Calculated properties

[PBEsol] monoclinic Sr2Ir (C2/m): enthalpy of formation = -0.09 eV per atom
[PBEsol] monoclinic Ge2BiSbS6 (Cm): average S-site bond length (first coordination sphere) = 2.772 angstrom
[LDA] TiMo2Cu (P4mm): atomic volume = 14.2 Å3/atom
[rev-vdW-DF2] monoclinic TaSn3S2Se6 (P2/m): atomic volume = 25.0 Å3/atom
[rSCAN] WN (Pnma): D(E) averaged from about 0.4 eV below to about 0.4 eV above EF = 0.374 states/eV per atom
[HSE06+D3(BJ)] C7H7Cl2CuN7 (P-1), at 1.5 GPa: magnetization M = 0.04 μ_B/atom
[MACE-MPA-0 (machine-learned potential)] K2CdTiO4 (I-4) (remark: doubtful: it relaxed to a cell whose proportions differ from the given one's by over 8%): shear modulus (VRH average) = 12.40 GPa, E_Hill = 33.71 GPa, elastic stiffness c11 = 87.80 GPa, elastic stiffness c12 = 29.98 GPa, elastic stiffness c13 = 42.14 GPa, elastic stiffness c33 = 35.46 GPa
[r2SCAN] Hf4Ga3Al (Pmm2): bulk elastic modulus = 128 GPa